DFT results

formula & symmetry & system & method & direction-averaged hole mass m$_h$ (harmonic mean) [m₀] & median optical transition energy [eV] & E(ε) − E(0) [meV/atom] & uniaxial stress (tension positive) [GPa] \\
\hline
SnO & #29 & +3% [100] uniaxial strain, lateral dimensions fixed & SCAN+rVV10 & 0.852 & 4.526 & 1.778 & 1.454 \\